[DFT-HSE06] CuGe2N3 [No. 36]: computed electronic band gap = 2.55 eV